Computed values

bromellite (beryllium monoxide), O monovacancy, spin-polarized, total moment 1 μB at charge state -1 and 0 μB at charge state -2
functional: HSE06
remark: one charge is never the lowest (negative U); such energies were too low in their lab check
vertical defect-to-conduction-band transition energy, initial charge -2: 3.21 eV
classical (Franck-Condon) emission energy for radiative hole capture at charge -2: 6.35 eV

homogeneous gas reaction Al(C2H5)3 + Br → Al(CH3CH)(C2H5)2 + HBr (abstraction by Br)
functional: r²SCAN-D4//ωB97X-D3(BJ)
reaction enthalpy ΔH_r (298 K): 1.6 kJ mol⁻¹

non-crystalline In-Ga oxide of metal composition In:Ga = 2:1, O atom (bonded to 2 In and 1 Ga; 3.52 Å from the defect) at an O vacancy holding one H (charge +1; as H on metal; the missing O was bonded to 4 In; nearest metals In at 2.1 Å, In at 2.1 Å, In at 2.4 Å, In at 2.5 Å and Ga at 3.4 Å)
functional: r²SCAN
remark: such values missed their lab check; a learned potential made the glass; the sign means little, as η is near 1
¹⁷O C_Q: 3.21 MHz
EFG asymmetry parameter η: 0.94

substitutional Ag on Al sites at the (112)[1-10] symmetric tilt grain boundary of θ-phase CuAl2, Al substitutional site, 0.9 Å off the boundary plane, 1 solute/0.83 nm²
functional: r²SCAN
remark: not checked against measurements
segregation energy relative to a substitutional site in bulk CuAl2 (negative = favorable segregation): -0.56 eV

initially bare hexagonal La2O3(0001), after replacing 0.8 O per nm² by 2 F each, 1.20 nm² cell
functional: HSE06//r²SCAN+rVV10
surface-modification-induced change in vacuum level relative to the electrostatic potential at the slab center: 0.03 eV

SiH2I2* → SiHI2* + H* on Cl-precovered, Si-terminated Mo3Si(110) (8.9 Cl/nm²), simulation cell of 1.35 nm² in the surface plane
functional: rev-vdW-DF2
remark: this method missed its lab check on clean surfaces' barriers; the surface itself rearranges; the barrier may be too high, as the path starts above the reactants' lowest state; the layer rearranges into a higher form than its reference, and a lower one may exist
transition-state energy relative to the separately adsorbed products: 1.65 eV

aminated m-HfO2(001) with 3.8 bridging NH2/nm² and 3.8 bridging OH/nm², O atom (in C5HF6O2; bonded to C, and to Hf of the surface) of reacted hexafluoroacetylacetone (enol) (split into C5HF6O2 (on Hf) and H (on O)), θ = 0.95 nm⁻²
functional: r²SCAN+rVV10
remark: the surface is metastable, as it has a lower form; other products may be lower
bonded O–C distance: 1.26 Å
length of the O-Hf bond to the substrate: 2.28 Å
height z (z = 0 at the top heavy atom of the adsorbate-free surface): 0.9 Å

anatase cell of 16 TiO2 units with 1 Y and 1 Sb occupying Ti positions, fully optimized lattice, most stable atomic arrangement found
functional: r²SCAN+rVV10
remark: this method missed its lab check; the rutile cell can't hold a distortion that may lower it; these methods wrongly put other TiO2 phases below rutile
total-energy difference (this phase minus rutile): 25.1 meV per formula unit

θ-aluminum(III) oxide (space group C2/m, monoclinic), N-on-O substitution complexed with an Al monovacancy, charge +1, spin 1/2, on the Al site with 4 O at a mean 1.77 Å and the O site with 3 Al at a mean 1.83 Å, about C1 symmetry, nucleus: O with 4 Al at 1.87 to 2.00 Å, 2.34 Å from the atom with the most spin
functional: r²SCAN on HSE06 geometries
¹⁷O quadrupole coupling constant: 2.35 MHz
spin density integrated over the atom's Voronoi cell: 0.026 electrons

reaction Ru(CH2CHCHCH2)(PhEt)* → Ru(CH2CHCHCH)(PhEt)* + H* on Ru(0001) precovered with 7.5 O per nm², 1.59 nm² cell, PhEt: ethylbenzene
functional: harmonic transition-state theory on RPBE//rev-vdW-DF2
remark: the barrier may be far too high, as the path may not begin at the reactant's lowest pose; may be too fast, as any rise to the separated fragments isn't counted
log10(reaction probability per collision from the gas) at 300 °C, site blocking by the layer ignored: -20.2

polar o-Hf0.25Zr0.75O2 with 6.25% of the cations replaced by Si, fully relaxed, one Zr23Hf7Si2O64 SQS, uniform switching through the tetragonal P4_2/nmc structure
functional: HSE06 on r²SCAN+rVV10 geometries
remark: a more distorted form of the stress-free polar phase is lower
calculated E_g (at the transition state): 5.56 eV

molybdenum (Mo) (space group Im-3m, cubic), cleavage through a sheet of Al on Mo sites in the (100) plane, Γ_Al = 2.52 nm⁻² (1 per 4 primitive 2D cells), cell charge q = 0, cut between atomic planes spaced by 1.58 Å, post-cleavage state with Al on the geometry-optimized surface
functional: r²SCAN
remark: r2SCAN probably overstates the clean faces' magnetism
electron work function (of the face with Al): 3.79 eV

Si0.5Ge0.5(100)-(2×1), with one F on each dimer atom, etch step (*Ge)(*Si)(*SiF)GeF + HF(g) → (*Si)(*SiF)GeF2 + *GeH (HF breaking the Ge-Ge back bond), at the Ge that starts bonded to F at 1.75, Si at 2.40, Si at 2.47 and Ge at 2.43 Å, whose 2.43 Å bond breaks, 1.22 nm² cell
functional: transition-state theory on HSE06-D3(BJ)//r²SCAN+rVV10
remark: r2SCAN+rVV10 missed its lab check on barriers; one random arrangement of the alloy
log10(r/s⁻¹) for barrier crossing per vacant site from the gas at 1 Torr and 25 °C: -20.3
log10(r/s⁻¹) for barrier crossing per vacant site from the gas at 1 Torr and 250 °C: -10.3
log10(r/s⁻¹) for barrier crossing per vacant site from the gas at 1 Torr and 600 °C: -4.9
decadic logarithm of the barrier-crossing rate constant in s⁻¹ from the adsorbed state at 25 °C: -17.6
decadic logarithm of the barrier-crossing rate constant in s⁻¹ from the adsorbed state at 250 °C: -4.7
decadic logarithm of the barrier-crossing rate constant in s⁻¹ from the adsorbed state at 600 °C: 2.2

gaseous Fe(acac)3, name: tris(acetylacetonato)iron
functional: r²SCAN-D4//ωB97X-D3(BJ)
remark: not checked against measurements; a ground state's spin is unsure
adiabatic IE: 6.42 eV

the reaction SiCl2F* → SiClF* + Cl* on Si-terminated Mo5Si3(110)
functional: harmonic transition-state theory on rev-vdW-DF2
remark: this method missed its lab check on barriers
log10 of the rate constant of the forward reaction in s⁻¹ at 200 °C: 9.7
log10 of the rate constant of the forward reaction in s⁻¹ at 300 °C: 10.3
log10 of the rate constant of the forward reaction in s⁻¹ at 400 °C: 10.7
log10 of the reverse reaction rate per site in s⁻¹ at unit coverages and 300 °C: 3.8

Ir in place of one Mo atom 1.7 Å below the Si-terminated hexagonal MoSi2(10-11) surface
functional: rev-vdW-DF2
remark: this method missed its lab check on pure metals
Ir-for-Mo substitution energy vs. solid iridium and molybdenum: 0.06 eV
segregation energy ΔE_seg referenced to a like site 4.6 Å beneath the surface (negative values favour this site): -0.56 eV

Al3O3N in the amorphous state, one Ne atom, at one cell's bottleneck, in a ring of 5 Al, 1 N and 4 O atoms, centred 1.07 Å from the nearest atom of the undisturbed glass, closest contact Ne to Al 2.10 Å
functional: r²SCAN on r²SCAN+rVV10 geometries
remark: not checked against measurements; a learned potential made the glass; bonds of the glass change
permeation activation energy E_P (maximum along the most favorable pathway through the glass, measured from the free gas): 3.15 eV
diffusion barrier (highest point on the lowest-barrier path through the glass, relative to the lowest-energy site): 2.40 eV

an O vacancy near the interface of Al2O3 on Si(001), 1.0 Å into the amorphous Al2O3 from interface 2, the lower (001) face of Si against Al2O3, at a site bonded to 2 Al + 1 Si, Fermi level at the VBM of Si, against O2 molecules
functional: HISS
remark: one site in one model; a lower structure may be missing; not checked against measurements
formation energy for a defect charge of +2: 5.35 eV

polar orthorhombic (Pca21) HfO2 with Mg on 6.25% of the cation sites and Mo on 6.25% of the cation sites, stress-free, one Hf28Mg2Mo2O64 SQS, most favourable unconstrained ferroelectric reversal path identified in a cell of 32 f.u.
functional: r²SCAN+rVV10
remark: the saddle is unconfirmed
transition-state cell volume normalized per cation site: 33.30 Å^3
calculated E_g (at the transition state): 2.46 eV

amorphous SiO2 of ordinary density, built by bond switching, reaction Si-O + HCl → Si-Cl + H-O of one molecule with one Si-O bond, at one 1.61 Å bond picked as typical, with the attacked Si bonded to 4 O, and the leaving O to 2 Si at an angle of 146° to the bond
functional: r²SCAN on r²SCAN+rVV10 geometries
remark: not checked against measurements; the glass is a bond-switching model
reactant complex energy with respect to the isolated molecule and the empty glass: 0.97 eV

an O vacancy in amorphous In-Ge oxide (In:Ge = 5:1), mean over sites
functional: HSE06
remark: a learned potential made the glass; not checked against measurements; the RPA puts such levels lower in energy; some of its traps are shallow in r2SCAN, and may ionise in a larger cell; leaves out sites that trap nothing; at some sites another trap is over 1 eV lower
(+2/0) defect level below the bottom of the conduction band: -0.41 eV
thermodynamic transition level ε(+2/0) measured downwards from the CBM, after any downhill hop in each charge state: -0.54 eV
E_CBM − E(+2/0) with both charge states at the same site: -0.27 eV

wurtzite GaN (space group P63mc), Mn on Ga's site next to S on N's site, charge 0, spin 5/2, about Cs symmetry, nucleus: Ga with 4 N at 1.90 to 1.96 Å, 3.22 Å from the atom with the most spin, mean of 2 alike
functional: HSE06
remark: the isotropic part lacks core polarization
A_iso(⁶⁹Ga): 11.7 MHz
anisotropic part (A∥ − a_iso)/2 of the ⁶⁹Ga hyperfine interaction: 0.70 MHz

4H-carborundum (space group P6_3mc, hexagonal), Sc-on-Si substitution complexed with the C self-interstitial, at a cubic (k) Si lattice site, total spin moment 0 μB in the -1 charge state and 1 μB in the -2 charge state
functional: DD-r²SCAN + one-dimensional multiphonon theory with HSE06 coupling
remark: such values missed their lab check badly, and real capture can be far faster
direct nonradiative multiphonon electron capture cross section at T = 300 K, initial charge state -1: 2.1e-16 cm²

gas-phase dissociation As(NEt2)2(OH)⁻ → As(NEt2)(OH)⁻ + NEt2
functional: ωB97M-V//ωB97X-D3(BJ)
remark: not checked against measurements; the ion is at best metastable
0 K dissociation energy: 1.01 eV

amorphous InGaZnO4 with 6.9 OH per nm², reaction O-WCl4* + H2O → O-WCl3(OH)* + HCl (co-reactant's ligand exchange; following O-H* + WCl5 → O-WCl4* + HCl; the grafted W is bonded to one O and one OH of the surface), 1.16 nm² cell
functional: RPBE//r²SCAN+rVV10
remark: r2SCAN+rVV10 missed its lab check on barriers; a higher saddle may lie on the way; a lower path may exist; charge probably enters the slab's conduction band, so it's sensitive to the k-mesh and method; one patch of a glass that a learned potential made; other bonds change too; the barrier may be largely the molecule's release from another site; the reference surface relaxed to a lower form; the starting fragment isn't quite the equation's
overall activation energy, largest rise from any state to a later one, with desorption included: 1.27 eV

one Ni adatom at the triangular-microfaceted B step of the Co(0001) surface
functional: RPBE
remark: the same calculation in r2SCAN+rVV10 missed its lab check on metal adatoms
step-foot adsorption energy, E_ads = E(slab+atom) − E(slab) − E(atom): -3.872 eV

hydroxylated rutile SnO2(110) with 4.7 terminal and 4.7 bridging OH groups per nm², reaction O-Sn(tBu)(NMe2)2* + H2O → O-Sn(tBu)(NMe2)(OH)* + HNMe2 (co-reactant's ligand exchange; following O-H* + Sn(tBu)(NMe2)3 → O-Sn(tBu)(NMe2)2* + HNMe2; the grafted Sn is bonded to one O of the surface), 1.29 nm² slab cell
functional: rev-vdW-DF2//r²SCAN+rVV10
remark: not checked against measurements; other bonds change too; sensitive to the slab's thickness
E_rxn (separated products vs. separated reactants): -0.25 eV
reaction energy excluding product desorption (separated reactants to adsorbed products): -0.71 eV
energy of desorption of the gaseous product: 0.46 eV

In–O bond cleavage in InF2(H2O)-OIn(OH)2(H2O) (a cluster model of In2O3) by H3PO4 in aqueous solution, with 3 extra explicit water molecules and 1 M etchant, route where the new group first attaches to the metal
functional: r²SCAN-D4/SMD//B3LYP-D4
remark: this method missed its lab check; the change with temperature is unreliable; the metal has fewer neighbors than in many solids, so may react far more easily than its film; the metal may hold too few waters; ωB97M-V's barriers on metals are below measured ones; forms with a further bridge, which can be much lower, were left out
log10 of the per-bond transition state theory rate in s⁻¹ at 80 °C in 1 M etchant: 9.1
log10 of the per-bond transition state theory rate in s⁻¹ at 160 °C in 1 M etchant: 9.6

SiH2(NHtBu)2 adsorbed on bare wurtzite ZnO(10-10), non-dissociative adsorption, θ = 0.54 nm⁻²
functional: r²SCAN+rVV10
remark: at best metastable, as a reacted form is lower in r2SCAN+rVV10
shortest bond from adsorbate N to surface Zn: 1.96 Å
shortest bond from adsorbate Si to surface O: 1.69 Å
maximum change in Si–N bond length upon adsorption: 0.281 Å
maximum change in C–N bond length upon adsorption: 0.040 Å
maximum change in N–H bond length upon adsorption: 0.012 Å

reaction Ni(tmeda)(C2H5)Cl* → Ni(tmeda)(C2H4)Cl* + H* on Al-terminated Ni2Al3(10-11), tmeda: tetramethylethylenediamine
functional: harmonic transition-state theory on optB88-vdW//rev-vdW-DF2
remark: the same calculation in rev-vdW-DF2 missed its lab check on barriers; further bonds break past the saddle
log10 of the reverse reaction rate per site in s⁻¹ at unit coverages and 300 °C: 0.8

GaAs(100)-(2×2) terminated by As dimers each carrying one H, etch step *Ga + *AsH + HF(g) + NH3(g) → *Ga-F + *AsH-H + NH3(g) (HF splitting its H-F bond over Ga and AsH, with NH3 as the proton's relay), lateral cell area of 1.28 nm²
functional: ωB97M-V//r²SCAN+rVV10
remark: not checked against measurements; a higher saddle may lie on the way; a lower path may exist; the saddle covers only a later part of the step; the saddle covers only part of the step
reverse activation energy from the adsorbed products: 0.55 eV

the gas-phase oxidative addition Cu(hfac) + SiH2Cl2 → CuH(SiHCl2)(hfac), hfac: hexafluoroacetylacetonate
functional: ωB97X-D3(BJ)
remark: a species has a lower, rearranged form; a species is a high-lying triplet, not what would really form
Cu Hirshfeld charge (product): 0.48 e